compound & symmetry & system & theory & valence band maximum below the vacuum level [eV] \\
\hline
Pb3TeO4I2 & Amm2 & (010) surface, 11.4 Å film & DFT (LDA) & 6.60 \\
trigonal SnSiGe$_2$ & #164 & (10$\bar{1}$0) surface, film thickness: 3.6 Å, termination: H & r²SCAN+SOC & 4.89 \\
Al2BAs3 & Imm2 & (010) surface, 17.1 Å film & DFT-r2SCAN & 4.83 \\
trigonal BaSn$_2$Te$_3$ & #164 & (10$\bar{1}$0) surface, 15.9-Å-thick slab & DFT-r2SCAN & 4.58 \\